Computed values

r2SCAN on r2SCAN+rVV10 geometries predicts that a surface O atom (bonded to H and Si, and to Hf of the adsorbate; donating an H bond to Cl; 0.2 Å above the adsorbate-free surface's top heavy atom) beside the adsorbed product of the step Ta-O-H* + HfCl4 → Ta-O-HfCl3* + HCl (earlier: TaCl5 binds at O-H and loses Cl as HCl, then H2O replaces the grafted group's Cl with OH, releasing HCl (four times)) on α-cristobalite SiO2(101) with 4.9 single silanols per nm² (coverage 0.61 per nm²) (remark: the product may have lower forms) has a ground-state q_Bader(O) of -1.48 e and a final-state Bader charge of O, including the core-hole charge of -0.90 e.
r2SCAN meta-GGA predicts that S on O's site in monoclinic HfO2 in P21/c (charge +2, on the O site with 3 Hf at 2.04 to 2.14 Å) has a net Bader charge of one oxygen atom located 4.0 Å from the centre of the defect of -1.33 e, a net Bader charge of one oxygen atom located 4.1 Å from the centre of the defect of -1.33 e, a net Bader charge of one oxygen atom located 4.3 Å from the centre of the defect of -1.33 e and a net Bader charge of one oxygen atom located 4.6 Å from the centre of the defect of -1.33 e.